Calculated properties

antipolar orthorhombic (Pbca) HfO2 with Ti on 12.5% of the cation sites (clamped to the polar phase's (001) plane at 0% biaxial strain, in its own lowest orientation, one quasi-random Hf28Ti4O64 cell) was studied in PBEsol (remark: not checked against measurements), where its calculated E$_{gap}$ (counting any defect levels) equals 2.92 eV.
monolayer CdCl$_{2}$ on monolayer SnSe$_{2}$ in antiparallel AbC AcB stacking (stacking listed bottom to top, anions in uppercase, layers strained to a common in-plane lattice constant) was studied in HSE06 on r2SCAN+rVV10 geometries (remark: not checked against measurements), where its calculated E$_{gap}$ equals 1.49 eV.
monoclinic (P21/c) HfO2 with Ca on 3.12% of the cation sites and Ta on 6.25% of the cation sites (stress-free, one quasi-random Hf29Ta2CaO64 cell) was studied in HSE06 (remark: not checked against measurements), where its calculated E$_{gap}$ (counting any defect levels) equals 5.25 eV.
Within HSE06 on r2SCAN+rVV10 geometries, the antipolar Pbca polymorph of Hf$_{0.5}$Zr$_{0.5}$O$_{2}$ containing 6.25% aluminum in its cation sublattice and 3.12% chlorine in its anion sublattice (zero external stress, random alloy modelled by one Hf$_{15}$Zr$_{15}$Al$_{2}$O$_{62}$Cl$_{2}$ SQS) (remark: not checked against measurements) is found to have a calculated E$_{gap}$ (counting any defect levels) of 5.37 eV.
Within HSE06 on r2SCAN+rVV10 geometries, antipolar orthorhombic (Pbca) ZrO$_{2}$ co-doped with 3.12 cat.% Y and 3.12 cat.% V (zero external stress, random alloy modelled by one Zr$_{30}$YVO$_{64}$ SQS) (remark: not checked against measurements) is found to have a calculated E$_{gap}$ (counting any defect levels) of 3.16 eV.
Ho-doped monoclinic HfO$_{2}$ (P21/c) with Ho on 18.8% of cation sites and charge-compensating vacancies on 4.69% of O sites (zero external stress, random alloy modelled by one Hf$_{26}$Ho$_{6}$O$_{61}$ SQS) was studied in HSE06 (remark: not checked against measurements; 4f levels left out), where its calculated E$_{gap}$ (counting any defect levels) equals 5.38 eV.
the polar Pca2₁ phase of HfO$_{2}$ with 12.5 cat.% Al and 6.25 cat.% W (σ = 0, Hf$_{26}$Al$_{4}$W$_{2}$O$_{64}$ SQS (one configuration), homogeneous P reversal through Pbcm, O anions traversing the metal planes) was studied in HSE06 on r2SCAN+rVV10 geometries, where its calculated E$_{gap}$ (at the transition state) equals 3.27 eV.
a ZrSe$_{2}$ monolayer on a polar CuBiP$_{2}$Se$_{6}$ monolayer (√3×√3-on-1×1 heterostructure, rotation angle θ = 30°, misfit strain in the polar layer, which is polarized toward the ZrSe$_{2}$ on its Cu-containing side) was studied in HSE06 on r2SCAN+rVV10 geometries (remark: not checked against measurements), where its calculated E$_{gap}$ equals 1.09 eV.
Within r2SCAN+rVV10, monoclinic Hf$_{0.5}$Zr$_{0.5}$O$_{2}$ (P21/c) alloyed with La and Ta at 6.25% and 6.25% of the metal sites, respectively (on a (001) polar-phase template at -2% epitaxial strain, in its own energetically favored orientation, one Hf$_{14}$Zr$_{14}$La$_{2}$Ta$_{2}$O$_{64}$ quasirandom configuration) (remark: not checked against measurements) is found to have a calculated E$_{gap}$ (counting any defect levels) of 4.05 eV.
polar orthorhombic (Pca21) Hf0.5Zr0.5O2 with Cr on 12.5% of the cation sites and compensating vacancies on 3.12% of the O sites (stress-free, one quasi-random Hf14Zr14Cr4O62 cell, uniform polarization reversal with oxygen crossing the cation planes, through Pbcm) was studied in HSE06 on r2SCAN+rVV10 geometries, where its calculated E$_{gap}$ (at the transition state) equals 3.68 eV.
Within HSE06 on r2SCAN+rVV10 geometries, Mg and W co-doped wurtzite AlN (37.5% and 12.5% of cation sites, respectively) (zero pressure, single Al$_{24}$Mg$_{18}$W$_{6}$N$_{48}$ SQS realization, uniform (no nucleation or domain walls) switching through the layered hexagonal structure) (remark: an electronic state is unsure; a structure wasn't relaxed in its final electronic state; a structure has almost no gap, so the k-mesh may be too coarse) is found to have a calculated E$_{gap}$ (at the transition state) of 0.31 eV.
layered hexagonal (held flat) AlN with Be on 25% of the cation sites and Si on 25% of the cation sites (stress-free, one quasi-random Al24Be12Si12N48 cell) was studied in LDA (remark: the same calculation in HSE06 missed its lab check), where its calculated E$_{gap}$ (counting any defect levels) equals 1.97 eV.
Within HSE06 on r2SCAN+rVV10 geometries, antipolar orthorhombic (Pbca) ZrO2 with Al on 12.5% of the cation sites and compensating vacancies on 3.12% of the O sites (clamped to the polar phase's (111) plane at -2% biaxial strain, in its own lowest orientation, one quasi-random Zr28Al4O62 cell) (remark: not checked against measurements) is found to have a calculated E$_{gap}$ (counting any defect levels) of 5.16 eV.
Within HSE06 on r2SCAN+rVV10 geometries, polar orthorhombic (Pca21) HfO2 with Ba on 3.12% of the cation sites and W on 3.12% of the cation sites (stress-free, one quasi-random Hf30BaWO64 cell, uniform polarization reversal with oxygen crossing the cation planes, through Pbcm) is found to have a calculated E$_{gap}$ (at the transition state) of 3.57 eV.
Within HSE06 on r2SCAN+rVV10 geometries, polar orthorhombic (Pca21) Hf0.5Zr0.5O2 with uncompensated vacancies on 1.56% of the O sites ((001) film at +2% biaxial strain, one quasi-random Hf16Zr16O63 cell, uniform polarization reversal with oxygen crossing the cation planes, through Pbcm) is found to have a calculated E$_{gap}$ (at the transition state) of 2.56 eV.
Zn and Zr co-doped wurtzite Al$_{0.75}$Sc$_{0.25}$N (8.33% and 8.33% of cation sites, respectively) (zero external stress, random alloy modelled by one Al$_{28}$Sc$_{12}$Zr$_{4}$Zn$_{4}$N$_{48}$ SQS) was studied in HSE06 on r2SCAN+rVV10 geometries (remark: this method missed its lab check), where its calculated E$_{gap}$ (counting any defect levels) equals 3.16 eV.
Within HSE06 on r2SCAN+rVV10 geometries, Pca2₁ Hf$_{0.5}$Zr$_{0.5}$O$_{2}$ with 12.5% Ga on cation sites, compensated by vacancies on 3.12% of O sites ((001) thin film, in-plane biaxial strain 0%, one Hf$_{14}$Zr$_{14}$Ga$_{4}$O$_{62}$ quasirandom supercell, homogeneous ferroelectric switching along the Pbcm path in which O²⁻ penetrates the cation planes) (remark: includes an atom's hop to another site) is found to have a calculated E$_{gap}$ (at the transition state) of 5.09 eV.
Within optB86b-vdW, a bilayer of boron phosphide on WSSe (S-W-Se from the bottom) in AbA Cb stacking (stacking listed bottom to top, anions in uppercase, layers strained to a common in-plane lattice constant) (remark: not checked against measurements) is found to have a calculated E$_{gap}$ of 0.57 eV.
an α-In$_{2}$Se$_{3}$-type In$_{2}$Te$_{3}$ monolayer (optimized from a polar initial structure, lower metal tetrahedrally and upper metal octahedrally coordinated) was studied in HSE06 on r2SCAN+rVV10 geometries (remark: not checked against measurements), where its calculated E$_{gap}$ equals 1.29 eV.
rock salt GaN with Mg on 8.33% of the cation sites and Ta on 4.17% of the cation sites (stress-free, one quasi-random Ga42Mg4Ta2N48 cell) was studied in PBEsol (remark: the same calculation in HSE06 missed its lab check), where its calculated E$_{gap}$ (counting any defect levels) equals 1.01 eV.
Within PBEsol, tetragonal P42/nmc HfO$_{2}$ with K substituting 6.25% of the cation sites and charge-compensating vacancies on 4.69% of the O sites (zero external stress, random alloy modelled by one Hf$_{30}$K$_{2}$O$_{61}$ SQS) (remark: not checked against measurements; the tetragonal cell is distorted, and is tetragonal only on average) is found to have a calculated E$_{gap}$ (counting any defect levels) of 4.31 eV.
monoclinic (P21/c) ZrO$_{2}$ with S on 1.56% of the anion sites (Zr$_{32}$O$_{63}$S supercell, cell shape and volume relaxed to zero stress) was studied in HSE06 (remark: not checked against measurements), where its calculated E$_{gap}$ (counting any defect levels) equals 4.32 eV.
wurtzite AlN with Hf on 6.25% of the cation sites and compensating vacancies on 2.08% of the cation sites ((0001) film at 0% biaxial strain, one quasi-random Al44Hf3N48 cell, uniform polarization reversal through the layered hexagonal structure) was studied in HSE06 on r2SCAN+rVV10 geometries, where its calculated E$_{gap}$ (at the transition state) equals 3.91 eV.
Within HSE06 on r2SCAN+rVV10 geometries, ZrO$_{2}$:S in the polar Pca21 orthorhombic phase, 6.25% anion-site substitution (Zr$_{32}$O$_{60}$S$_{4}$ cell at zero stress, coherent polarization reversal in which polar layers become spacers and vice versa) is found to have a calculated E$_{gap}$ (at the transition state) of 3.55 eV.